Simulation summary

Crystal & Space group & System & Method & Remark & PL FWHM (300 K, hole capture, initial charge +1) [eV] \\
\hline
V2O5 & Cc & O vacancy, site 4a at 0.52 0.16 0.02 & r2SCAN with HSE06 band edges & further charges may be stable & 0.67 \\